We ran r²SCAN+SOC on the (11-20) surface of Zr4C3P (R-3m) (8.4 Å film) and found that its density of states within about 0.2 eV of the Fermi level is 0.283 states/eV per atom. When a (100)-oriented surface of V10Mo (#12) (thickness t = 10.6 Å) is calculated with DFT (r2SCAN), the density of states within about 0.2 eV of the Fermi level is 1.292 states/eV per atom.